rhombohedral SnTiZn₂O₆ in R3 / PBE (remark: doubtful: it includes the strain energy of another functional's geometry) / formation energy referenced to the R3c phases of ZnTiO₃ and ZnSnO₃ 13.61 meV atom⁻¹